Simulation summary

Q: What does PBE0@PBE give for PtHfS₂Se₂ [Pm]?
A: The calculated energy band gap is 1.8 eV.

Q: What does GGA-PBEsol give for the (010) face of TiZrSiGe [P2₁/m] (3.7-Å-thick slab)?
A: The work function is 4.0 eV.

Q: What does LDA give for Bi₂Se [P3̄m1]?
A: The near-Fermi-level density of states (DOS, window half-width ≈ 0.4 eV) is 0.563 states/eV per atom.

Task: estimate the r²SCAN result for AlGa₄P₄N [Cm] (remark: doubtful: it includes the strain energy of another functional's geometry).
Answer: E_f -0.5 eV per atom

Q: What does LDA give for a Sb-for-Sn substitution in Pb₂SnSe₂Te [C2/m] (1-in-5 replacement) (remark: doubtful)?
A: The substitution energy E_sub is 0.7 eV.

Q: What does GGA-PBE give for Sn3SiO8 [C2/m]?
A: The a is 9.243 angstrom, the unit-cell parameter b is 6.224 angstrom and the unit-cell edge length c is 4.731 angstrom.

Task: estimate the SevenNet-0 (machine-learned potential) result for a neutral Sn vacancy in Hf2CSn MAX phase [P63/mmc] (32-atom cell, from the pure elements).
Answer: ΔEf 1.4 eV

Task: estimate the GGA-PBE result for InSc₂YN₄ [I4̄m2].
Answer: a 4.674 angstrom and unit-cell edge length c 9.328 angstrom

Q: What does GGA-PBE give for a neutral vacancy on the O sublattice (4-fold site) in TiZr₂HfO₈ [I4̄2m] (periodic cell with 24 atoms)?
A: The calculated largest gap near EF is 2.450 eV and the calculated E_gap (HOMO-LUMO) is 0.548 eV.

Task: estimate the SevenNet-0 (machine-learned potential) result for LaGe₂NbO₈ [I4̄m2].
Answer: bulk elastic modulus 158 GPa

Task: estimate the GGA-PBEsol result for a nanosheet of PtSnSSe₃ [Pm] (1 ML) (remark: doubtful).
Answer: ionization energy 5.3 eV

Q: What does GGA-PBE give for a N-for-O substitution (site 2 of 2) in GeSiO₄ [C222₁] (1-in-16 replacement)?
A: The a is 7.239 angstrom, the unit-cell parameter b is 7.207 angstrom, the unit-cell edge length c is 7.083 angstrom, the average distance from the dopant site to its 2 nearest neighbors is 1.780 angstrom and the change in average atomic volume is 0.600 %.